DFT results

| Crystal | Symmetry | System | Functional | Remark | Result |
|---|---|---|---|---|---|
| WReO6 | Pmma | - | rev-vdW-DF2 | - | volume 12.5 Å³ per atom |
| CdCuO2 | P4/mmm, #123 | - | PET-OMat-S (machine-learned potential) | - | elastic constant C44 31.63 GPa; Poisson's ratio (Hill average) 0.397; longitudinal speed of sound in a polycrystal 4.992 km/s; transverse speed of sound in a polycrystal 2.067 km/s; elastic Debye temperature 305.2 K |
| BaSr2P2O8 | R-3m, #166 | +1.5% (0001) biaxial strain | RPBE | - | hole mass (harmonic mean over directions) 2.250 m_e |
| SnGeO4 | Cmmm, #65 | [100] axis strained uniaxially by -0.8% | PET-MAD-S 1.6+D3(BJ) (machine-learned potential) | without LO-TO splitting | top optical phonon 819 cm⁻¹ |
| WMnB8 | P2/m, #10 | - | MS2 | - | net moment 0.07 μB per atom |
| InAl3N4 | P3m1, #156 | -1.5% (0001) biaxial strain | DFT (PBEsol) | without LO-TO splitting | top optical phonon 823 cm⁻¹ |
| pyrargyrite (silver thioantimonite) | R3c, #161 | - | DFT (PBEsol) | - | hole mass (harmonic mean over directions) 0.529 m_e |
| Cu3Ni3In2Sb2 | Pmm2, #25 | -1.2% (001) biaxial strain | PET-MAD-S 1.6 (machine-learned potential) | - | energy relative to the unstrained cell 2.530 meV/atom; mean in-plane stress, positive in tension -2.109 GPa |
| WMoS2Se2 | - | ultrathin sheet, in-plane strain: +3.2%, biaxial | PBE+rVV10L | doubtful | ionization potential 5.27 eV |
| TaVS5 | I4mm, #107 | - | DFT (PBEsol) | - | density 3.011 g/cm³; mean distance to the nearest neighbour 2.210 Å; lattice constant a 6.248 Å; lattice constant c 11.08 Å; mean distance from the S site to its 2 nearest neighbours 2.265 Å |
| Mg3Cd5O8 | Pm, #6 | - | WC | doubtful: it includes the strain energy of another functional's geometry | energy of formation -1.58 eV per atom |
| Zn6S3SeTe2 | P3m1, #156 | - | DFT (PBEsol) | - | lattice constant a 3.986 Å; lattice constant c 19.66 Å; density 5.049 g/cm³; mean distance to the nearest neighbour 2.389 Å; shortest distance from Se to its first shell of neighbours 2.424 Å; longest distance from Se to its first shell of neighbours 2.446 Å |